First-principles data

Calculations on monoclinic MgGeAs2O8 [C2/m, no. 12] with WC (remark: doubtful: it includes the strain energy of another functional's geometry) yield a formation energy per atom of -1.44 eV atom⁻¹.

With DFT (r2SCAN), we obtain for orthorhombic Ga2AlSb3 [Pmm2, no. 25] a formation energy per atom of -0.24 eV atom⁻¹.

With DFT (LDA), we obtain for PdTeIBr [P21/m] (remark: doubtful: it includes the strain energy of another functional's geometry) a formation energy per atom of -0.56 eV atom⁻¹.

Calculations on hexagonal YTlSe2 [P63/mmc, no. 194] with SCAN yield a formation energy per atom of -1.57 eV atom⁻¹.

Calculations on monoclinic Ca2AlF8 [C2/m, no. 12] with SevenNet-0 (machine-learned potential) yield a formation energy per atom of -3.38 eV atom⁻¹.

Calculations on tetragonal Ti3Ir2Pt [P4/mmm, no. 123] with hybrid DFT (HSE06) yield a formation energy per atom of -1.00 eV atom⁻¹.

With r2SCAN+D3(BJ), we obtain for hexagonal CeHCl2 [P63/mmc, no. 194] (remark: doubtful: the cell isn't fully relaxed) a formation energy per atom of -2.04 eV atom⁻¹.

With DFT-PBEsol, we obtain for triclinic MnGa2SO3 [P1, no. 1] (remark: not the ground state) a formation energy per atom of -1.40 eV atom⁻¹.

With hybrid DFT (HSE06), we obtain for orthorhombic ZrNb2Mn [Immm, no. 71] a formation energy per atom of 0.34 eV atom⁻¹.

Calculations on trigonal CTi2 [P-3m1, no. 164] with PET-MAD-S 1.6 (machine-learned potential) yield a formation energy per atom of -0.80 eV atom⁻¹.

Calculations on Al5N2P2As [Imm2] with DFT-PBEsol yield a formation energy per atom of -0.68 eV atom⁻¹.

With PET-MAD-S 1.6 (machine-learned potential), we obtain for InGa5Sb6 [P-4m2] a formation energy per atom of -0.23 eV atom⁻¹.

With PET-MAD-S 1.6 (machine-learned potential), we obtain for cubic K2SCl6 [Fm-3m, no. 225] a formation energy per atom of -1.20 eV atom⁻¹.

Calculations on rhombohedral WHfS2Se2 [R3m, no. 160] with r2SCAN+rVV10 yield a formation energy per atom of -1.06 eV atom⁻¹.

Calculations on LiInZrSe3 [P21/m] with optB88-vdW (remark: doubtful: it includes the strain energy of another functional's geometry) yield a formation energy per atom of -1.10 eV atom⁻¹.

Calculations on trigonal NaLiH6PtO6 [P3, no. 143] with DFT-PBEsol (remark: doubtful: it includes the strain energy of another functional's geometry) yield a formation energy per atom of -1.17 eV atom⁻¹.